Computed values

Pt$_9$Pd$_2$Sb in P4/mmm, neutral Pd vacancy defect, 24-atom supercell, elemental reference states
functional: r²SCAN+D3(BJ)-ATM+SOC
remark: doubtful: it includes the strain energy of another functional's geometry
E$_{form}$: 1.01 eV

NbGeTe$_4$, neutral Ge vacancy defect in a sheet, 36-atom supercell, elemental reference states
functional: PET-OMat-S (machine-learned potential)
E$_{form}$: 0.63 eV